Simulation summary

CuInW₂S₈ in C2/c, no. 15 by PET-MAD-S 1.6 (machine-learned potential) => volume per atom 22.0 Å^3/atom
ScSiTe₃ in R3̄, no. 148 by rev-vdW-DF2 => volume per atom 30.2 Å^3/atom
K₄LiCuAsBi in Cm, no. 8 by r²SCAN => volume per atom 32.2 Å^3/atom
Mg₆S₅Se in C2/m, no. 12 by r²SCAN => volume per atom 18.0 Å^3/atom